## bare (111)-oriented rhodium surface, Cl atom (in Cl3Ti; bonded to Ti, and to Rh of the surface; one of 2 alike) of the adsorbed product of the step TiCl4 → TiCl3* + Cl*, coverage = 1.01/nm2
r²SCAN on r²SCAN+rVV10 geometries results
remark: the product may have lower forms
Cl Bader charge (ground state): -0.53 e
final-state Bader charge of Cl, including the core-hole charge: -0.01 e
screening electrons gained by the adsorbate with the core hole (Bader count, which overstates charge transfer): 0.65

## Si(100)-(2×1), with one Cl on each dimer atom, surface Cl atom (bonded to Sn of the adsorbate; 0.3 Å below the adsorbate-free surface's top heavy atom) beside reacted Sn(NMe2)4 (split into C4H12Cl2N2Sn (with Cl2 from the slab, with no bond to the surface) and 2 × C2H6N (on Si)), coverage 0.85 per nm²
r²SCAN on r²SCAN+rVV10 geometries results
remark: other products may be lower
Cl Bader charge (ground state): -0.58 e
final-state Bader charge of Cl, including the core-hole charge: 0.02 e

## hydroxylated anatase TiO2(001), with 4.7 terminal OH per nm², Cl atom (in Cl2HOTi; bonded to Ti; one of 2 alike) of the adsorbed product of the step O-TiCl3* + H2O → O-TiCl2(OH)* + HCl (earlier: TiCl4 binds at O-H and loses Cl as HCl), coverage 0.78 per nm²
r²SCAN on r²SCAN+rVV10 geometries results
remark: the real surface's full reconstruction is left out; the product may have lower forms
Cl Bader charge (ground state): -0.55 e
final-state Bader charge of Cl, including the core-hole charge: 0.11 e
screening electrons gained by the adsorbate with the core hole (Bader count, which overstates charge transfer): 0.26
CLS_max − CLS_min for Cl 2p3/2 over like atoms (initial state): 0.13 eV

## (101) surface of α-cristobalite SiO<sub>2</sub> with a single-silanol density of 4.9 nm⁻², Cl atom (in Cl4H2NSi2; bonded to Si; Cl-Si 2.05 Å) of the adsorbed product of the step O-Si(SiCl3)Cl2* + NH3 → O-Si(SiCl3)Cl(NH2)* + HCl (earlier: Si2Cl6 binds at O-H and loses Cl as HCl; SiCl3 = trichlorosilyl), coverage = 0.61/nm2
r²SCAN on r²SCAN+rVV10 geometries results
remark: the product may have lower forms
Cl Bader charge (ground state): -0.75 e
final-state Bader charge of Cl, including the core-hole charge: 0.02 e
screening electrons gained by the adsorbate with the core hole (Bader count, which overstates charge transfer): 0.09

## clean α-Al<sub>2</sub>O<sub>3</sub>(0001), Cl atom (in Cl3Si; bonded to Si; one of 2 alike) of reacted SiCl4 (split into Cl3Si (on Al and O) and Cl (on Al)), coverage = 0.73/nm2
r²SCAN on r²SCAN+rVV10 geometries results
remark: other products may be lower
Cl Bader charge (ground state): -0.70 e
final-state Bader charge of Cl, including the core-hole charge: 0.05 e
screening electrons gained by the adsorbate with the core hole (Bader count, which overstates charge transfer): 0.13
CLS_max − CLS_min for Cl 2p3/2 over like atoms (initial state): 0.13 eV

## bare (110) face of RuAl, Cl atom (bonded to Si, and to Ru of the surface; one of 2 alike) of intact adsorbed SiHCl3, coverage = 1.00/nm2
r²SCAN on r²SCAN+rVV10 geometries results
remark: at best metastable, as a reacted form is lower
Cl Bader charge (ground state): -0.74 e
final-state Bader charge of Cl, including the core-hole charge: -0.15 e
screening electrons gained by the adsorbate with the core hole (Bader count, which overstates charge transfer): 0.48

## pristine (0001) facet of hexagonal-phase La<sub>2</sub>O<sub>3</sub>, Cl atom (in ClMoO2; bonded to Mo) of the adsorbed product of the step MoO2Cl2 → MoO2Cl* + Cl*, coverage = 0.83/nm2
r²SCAN on r²SCAN+rVV10 geometries results
remark: the product may have lower forms; a little less sure, as it converged slowly
final-state Bader charge of Cl, including the core-hole charge: 0.12 e
screening electrons gained by the adsorbate with the core hole (Bader count, which overstates charge transfer): 0.31

## Mo (molybdenum) (Im-3m), Cl interstitial defect, lowest-energy site, Cl coordinated by 4 Mo
r²SCAN results
Bader charge on Cl: -0.97 e
Cl Bader volume: 12.8 Å3

## bare (100) face of TiN, Cl atom (bonded to Si, and to Ti of the surface) of intact adsorbed SiMe3Cl, coverage = 0.86/nm2
r²SCAN on r²SCAN+rVV10 geometries results
remark: at best metastable, as a reacted form is lower
Cl Bader charge (ground state): -0.79 e

## bare, unpassivated (001) surface of the C54 polymorph of TiSi<sub>2</sub>, Cl atom (in Cl2HSi; bonded to Si, and to Ti of the surface; one of 2 alike) of reacted SiHCl3 (split into Cl2HSi (on Si and Ti) and Cl (on Ti)), coverage = 0.64/nm2
r²SCAN on r²SCAN+rVV10 geometries results
remark: the thin slab distorts; the surface is metastable, as it has a lower form; other products may be lower
Cl Bader charge (ground state): -0.77 e
final-state Bader charge of Cl, including the core-hole charge: -0.11 e
screening electrons gained by the adsorbate with the core hole (Bader count, which overstates charge transfer): 0.53

## bare CoSi<sub>2</sub>(111) slab whose topmost trilayer is Si–Co–Si, Cl atom (bonded to Si and Co of the surface) of reacted WCl5 (split into Cl2W (on Co and Si), 2 × Cl (on Si) and Cl (on Co and Si)), coverage = 0.91/nm2
r²SCAN on r²SCAN+rVV10 geometries results
remark: other products may be lower
Cl Bader charge (ground state): -0.64 e
final-state Bader charge of Cl, including the core-hole charge: -0.07 e
screening electrons gained by the adsorbate with the core hole (Bader count, which overstates charge transfer): 0.49

## amorphous HfO<sub>2</sub> bearing 6.7 OH groups per square nanometer, Cl atom (bonded to Zr, and to Hf of the surface; Cl-Zr 2.66 Å, Cl-surface Hf 2.68 Å) of intact adsorbed ZrCl4, coverage = 0.84/nm2
r²SCAN on r²SCAN+rVV10 geometries results
remark: one small patch, and a learned potential made the glass; a bond of the surface opens
Cl Bader charge (ground state): -0.71 e
final-state Bader charge of Cl, including the core-hole charge: 0.02 e
screening electrons gained by the adsorbate with the core hole (Bader count, which overstates charge transfer): 0.24